First-principles data

PET-MAD-S 1.6 (machine-learned potential) gives Bi substituting for Sn (site 1 of 3) in Sn3GeO8 [Pmmm] (1 in 6) a substitution energy of 3.32 eV.
PBE+D3(BJ) gives a sheet of LaZrBr2 [R3m] (2 layers) a cleavage energy of 0.34 J/m².